First-principles data

| formula | space group | case | theory | remark | vacuum work function [eV] | measured |
|---|---|---|---|---|---|---|
| WMo$_{2}$Si$_{6}$(001) slab | C222 | d$_{slab}$ = 13.2 Å | optB88-vdW | - | 4.42 | - |
| elemental tin (Sn) | - | thin film exposing the (111) face, approx. thickness 8 Å, Ge instead of the outermost Sn | GGA-PBEsol | doubtful | 4.32 | - |
| B27 titanium monosilicide(001) slab | - | d$_{slab}$ = 19.9 Å | GGA-PBEsol | - | 4.13 | - |
| NiAs-type CrSb | P63/mmc | (10-10) surface, 10.4 Å film | LDA | - | 4.95 | - |
| Ti3MoN2 | Imm2 | (010) surface, 6.2 Å film | GGA-PBEsol | - | 3.60 | - |
| W$_{2}$MoSi$_{6}$(001) slab | C222 | d$_{slab}$ = 19.8 Å | GGA-PBE | - | 4.35 | - |
| In3Ga3S2Se4 | - | Cl substituting for S (next to 2 Ga and 1 In) in a sheet, 25% Cl | GGA-PBEsol | - | 4.05 | - |
| rock-salt hafnium mononitride(110) slab | Fm-3m | d$_{slab}$ = 4.8 Å | GGA-PBEsol | - | 3.70 | HfN (Fm-3m): work function = 3.7 eV |